DFT results

PtBrCl (space group Pmn21) / HSE06 with spin-orbit coupling / ΔEg (smallest vertical gap minus band gap, HSE06 with SOC): 0.39 eV / decrease in the HSE06 bandgap on including SOC: 0.01 eV
Na2ZnSiTe4 (space group I-42m) / HSE06 with spin-orbit coupling / ΔEg (smallest vertical gap minus band gap, HSE06 with SOC): 0.13 eV / decrease in the HSE06 bandgap on including SOC: 0.10 eV
LuBiO3 (space group P21/m) / HSE06 with spin-orbit coupling / ΔEg (smallest vertical gap minus band gap, HSE06 with SOC): 0.07 eV / decrease in the HSE06 bandgap on including SOC: 0.35 eV
2H-MoTe2 (space group P63/mmc) / HSE06 with spin-orbit coupling / ΔEg (smallest vertical gap minus band gap, HSE06 with SOC): 0.12 eV / decrease in the HSE06 bandgap on including SOC: 0.04 eV
TlScS2 (space group P63/mmc) / HSE06 with spin-orbit coupling / ΔEg (smallest vertical gap minus band gap, HSE06 with SOC): 1.38 eV / decrease in the HSE06 bandgap on including SOC: 0.20 eV
KBiTe2 (space group R-3m) / HSE06 with spin-orbit coupling / ΔEg (smallest vertical gap minus band gap, HSE06 with SOC): 0.11 eV / decrease in the HSE06 bandgap on including SOC: 0.78 eV
RbZn4As3 (space group P-6m2) / HSE06 with spin-orbit coupling / ΔEg (smallest vertical gap minus band gap, HSE06 with SOC): 0.04 eV / decrease in the HSE06 bandgap on including SOC: 0.11 eV
TlBO3 (space group R-3c) / HSE06 with spin-orbit coupling / ΔEg (smallest vertical gap minus band gap, HSE06 with SOC): 0.52 eV / decrease in the HSE06 bandgap on including SOC: 0.00 eV
TlLuMg3S5 (space group P2/m) / HSE06 with spin-orbit coupling / ΔEg (smallest vertical gap minus band gap, HSE06 with SOC): 0.00 eV / decrease in the HSE06 bandgap on including SOC: 0.15 eV
beta-bismuth(III) arsenate / HSE06 with spin-orbit coupling / ΔEg (smallest vertical gap minus band gap, HSE06 with SOC): 0.14 eV / decrease in the HSE06 bandgap on including SOC: 0.56 eV
Tl2MgSc4S8 (space group P2/m) / HSE06 with spin-orbit coupling / ΔEg (smallest vertical gap minus band gap, HSE06 with SOC): 0.08 eV / decrease in the HSE06 bandgap on including SOC: 0.13 eV
LiBiTe2 (space group Fd-3m) / HSE06 with spin-orbit coupling / ΔEg (smallest vertical gap minus band gap, HSE06 with SOC): 0.31 eV / decrease in the HSE06 bandgap on including SOC: 0.90 eV
cesium tetrabromozincate (Cs2ZnBr4) (space group Pnma) / HSE06 with spin-orbit coupling / ΔEg (smallest vertical gap minus band gap, HSE06 with SOC): 0.00 eV / decrease in the HSE06 bandgap on including SOC: 0.12 eV
LiSiBO4 (space group P1) / HSE06 with spin-orbit coupling / ΔEg (smallest vertical gap minus band gap, HSE06 with SOC): 0.13 eV / decrease in the HSE06 bandgap on including SOC: 0.00 eV
1T-PtS2 (space group P-3m1) / HSE06 with spin-orbit coupling / ΔEg (smallest vertical gap minus band gap, HSE06 with SOC): 0.32 eV / decrease in the HSE06 bandgap on including SOC: -0.08 eV
Sr4Bi2O (space group I4mm) / HSE06 with spin-orbit coupling / ΔEg (smallest vertical gap minus band gap, HSE06 with SOC): 0.17 eV / decrease in the HSE06 bandgap on including SOC: 0.56 eV
Li3ZnInGe2 (space group R3m) / HSE06 with spin-orbit coupling / ΔEg (smallest vertical gap minus band gap, HSE06 with SOC): 0.18 eV / decrease in the HSE06 bandgap on including SOC: 0.08 eV
SrCa2Br6 (space group Pbcn) / HSE06 with spin-orbit coupling / ΔEg (smallest vertical gap minus band gap, HSE06 with SOC): 0.00 eV / decrease in the HSE06 bandgap on including SOC: 0.13 eV
LiCaN (space group Pnma) / HSE06 with spin-orbit coupling / ΔEg (smallest vertical gap minus band gap, HSE06 with SOC): 0.00 eV / decrease in the HSE06 bandgap on including SOC: 0.00 eV
SnGeTe2 (space group R3m) / HSE06 with spin-orbit coupling / ΔEg (smallest vertical gap minus band gap, HSE06 with SOC): 0.24 eV / decrease in the HSE06 bandgap on including SOC: 0.17 eV
CaBiO2I (space group I4mm) / HSE06 with spin-orbit coupling / ΔEg (smallest vertical gap minus band gap, HSE06 with SOC): 0.18 eV / decrease in the HSE06 bandgap on including SOC: 0.47 eV
Sr2HfS4 (space group I4/mmm) / HSE06 with spin-orbit coupling / ΔEg (smallest vertical gap minus band gap, HSE06 with SOC): 0.26 eV / decrease in the HSE06 bandgap on including SOC: 0.00 eV
CsSrBi (space group Pnma) / HSE06 with spin-orbit coupling / ΔEg (smallest vertical gap minus band gap, HSE06 with SOC): 0.01 eV / decrease in the HSE06 bandgap on including SOC: 0.34 eV